Calculations on a silicon dangling bond with one oxygen and two silicon neighbors close to the interface of a HfO2/SiO2 bilayer on Si(001) (model 2) (0.5 Å into the Si from interface 1, the upper (001) face of Si against SiO2, total charge 0, reaction: Si• + HF → Si-F + H) with RPBE + transition-state theory with a kT/h prefactor (remark: one path at one site in one model; the released atom ends up bonded, not free; not checked against measurements) yield a log10(k_rev/s⁻¹) with zero-point energy correction at 125 °C of -20.2 and a log10(k_rev/s⁻¹) with zero-point energy correction at 400 °C of -6.4.